| compound | case | method | remark | ε(-1/-2) − E_VBM (monolayer WS₂) [eV] |
|---|---|---|---|---|
| V_S + F near the interface of amorphous HfO₂ on single-layer WS₂ | located in the single layer of WS₂, 1.5 Å off interface #1 | TASK | one site in one model; a metastable level in HSE06; includes a wider rearrangement of the stack; its depth differs with its charge; the same calculation in HSE06 missed its lab check | 1.76 |